Computed values

## FeCo2Ni (space group P4/mmm)
r²SCAN results
net moment: 1.8 μB per atom

## MnGeO3 (space group R3c)
GGA-PBE results
net moment: 0.0 μB per atom